1. orthorhombic copper diselenide, (010) face, film thickness 12.5 Å: DFT-PBEsol (remark: doubtful: it includes the strain energy of another functional's geometry) surface energy 0.35 J m⁻²
2. In2AlP2Sb [I4mm], (100) face, film thickness 3.7 Å: DFT-r2SCAN surface energy 0.33 J m⁻²
3. Pt2Sn3 [P63/mmc], (0001) surface, 13.0 Å film: DFT-PBEsol surface energy 0.88 J m⁻²
4. hexagonal chromium disilicide, (0001) face, film thickness 8.4 Å: optB86b-vdW surface energy 2.22 J m⁻²
5. LiAgF2 [Pmn21], (100) surface, 7.8 Å film: DFT-PBE surface energy 0.28 J m⁻²
6. fluorite-type cobalt disilicide [Fm-3m], (111) face, film thickness 12.3 Å: DFT-PBE (remark: doubtful: it includes the strain energy of another functional's geometry) surface energy 1.50 J m⁻²
7. PtNiGe2 [P21/c], (010) surface, 8.9 Å film: DFT-PBE (remark: doubtful: it includes the strain energy of another functional's geometry) surface energy 1.02 J m⁻²
8. InAlAsBi [R3m], (11-20) face, film thickness 20.1 Å: RPBE (remark: doubtful: it includes the strain energy of another functional's geometry) surface energy 0.34 J m⁻²
9. WP2 [Cmc21], (010) surface, 16.7 Å film: DFT-PBEsol surface energy 1.72 J m⁻²
10. ordered TaAs0.5P0.5 [Imm2], (010) face, film thickness 6.8 Å: PET-OMAD-S (machine-learned potential) surface energy 2.62 J m⁻²
11. Ni5CuAl6 [Cmmm], (010) face, film thickness 6.1 Å: DFT-PBEsol surface energy 1.78 J m⁻²
12. ZrSiC2 [P63mc], (11-20) face, film thickness 6.7 Å: DFT-PBE (remark: doubtful: it includes the strain energy of another functional's geometry) surface energy 1.36 J m⁻²